Calculated properties

formula & symmetry & theory & remark & energy relative to the P2/c structure [meV/atom] \\
\hline
TiHfTe$_{4}$ & Imma, no. 74 & HSE06+D3(BJ) & doubtful: it includes the strain energy of another functional's geometry & 35.68 \\